Simulation summary

formula	symmetry	case	method	remark	result
triclinic SrLaZnNbO6	P1, no. 1	-	DFT (PBEsol)	-	energy of formation -2.83 eV/atom
cubic Rb2InBiBr6	Fm-3m, no. 225	lattice fixed to that of Rb2InBiI6	HSE06 hybrid DFT	-	calculated smallest direct gap 2.471 eV; median energy of the optical transitions 5.400 eV
La8Cu2Ag	C2/m	-2.4% biaxial strain in the (010) plane	PET-OMat-S (machine-learned potential)	-	volume 30.1 Å³/atom
SmSeF	R-3m	-	SevenNet-0 (machine-learned potential)	without LO-TO splitting	top optical phonon 359 cm-1
triclinic Ca2MnN3	P-1, no. 2	-	WC	doubtful: it includes the strain energy of another functional's geometry	energy of formation -1.21 eV/atom
rhombohedral Pd2AuBi4	R-3m, no. 166	P = 3 GPa	r2SCAN meta-GGA	-	volume 24.3 Å³/atom
FePd6Ir	P4/mmm	-	PBEsol+DMFT	-	largest lasting moment of a d shell in the paramagnet 2.963 μB; largest instantaneous moment of a d shell 3.072 μB
cubic SrPbO3	Pm-3m, no. 221	-	DFT (PBEsol)	-	density of states within about 0.2 eV of the Fermi level 0.248 states/eV per atom; shear modulus (Hill average) 62.23 GPa; Young's modulus (Hill average) 159.3 GPa; elastic constant C11 245.0 GPa; elastic constant C12 58.43 GPa; elastic constant C44 47.20 GPa
tetragonal ZnY2Pd3	P4/mmm, no. 123	-	PET-OMat-S (machine-learned potential)	-	volume 19.3 Å³/atom
orthorhombic LiZn2ScO4	Aem2, no. 39	-	AM05	-	mean electron mass 0.48 m_e
trigonal CoNiCuAl2	P3m1, no. 156	P = 6 GPa	r2SCAN meta-GGA	-	volume 12.5 Å³/atom
monoclinic Sr4Hf3TiO11	Pm, no. 6	-	MACE-MPA-0 (machine-learned potential)	-	volume 14.4 Å³/atom
monoclinic MoAu5	P2/m, no. 10	-	DFT (PBEsol)	-	net moment 0.00 μB/atom
CO2	C2/c	at 6 GPa	r2SCAN meta-GGA	-	mean electron mass 0.69 m_e
trigonal Pd2Zn3	P-3m1, no. 164	+3% equibiaxial strain in (0001)	TM	-	volume 16.3 Å³/atom
rhombohedral Zr4C2SO	R-3m, no. 166	-	DFT (PBEsol)	-	energy of formation -1.65 eV/atom